First-principles data

[HSE06] CuGeAsSe [R3m, rhombohedral], neutral native Se interstitial (Seᵢ), 28-atom supercell, elemental reference states (remark: doubtful: it includes the strain energy of another functional's geometry): defect formation energy = 2.7 eV